DFT results

Task: estimate the r2SCAN+rVV10 result for the ZrS2(1L)/Ga2Se3(1L) stack (polar Ga2Se3, α-In2Se3 prototype) (1×1 on 1×1 supercell, polar layer strained to match, on reversing its polarization from pointing away from ZrS2 to pointing toward it) (remark: not checked against measurements; rough, as the gap is nearly or fully closed).
Answer: shift of the electrostatic potential in the vacuum above relative to that in the vacuum below 2.212 V